Simulation summary

Calculations on gadolinium oxyselenide (Gd2O2Se) (P-3m1, no. 164) with r2SCAN yield a formation energy from the elements of -3.3 eV/atom.